Formula & System & Method & Remark & Electron energy at the ionization cross section maximum [eV] \\
\hline
gaseous PF5 & name: phosphorus pentafluoride & binary-encounter-Bethe (BEB) theory on G0W0 levels//ωB97X-D3(BJ) & not checked against measurements & 122 \\
gaseous ZnEt(OiPr) & name: ethyl(isopropoxo)zinc & binary-encounter-Bethe (BEB) theory on G0W0 levels//ωB97X-D3(BJ) & not checked against measurements & 81 \\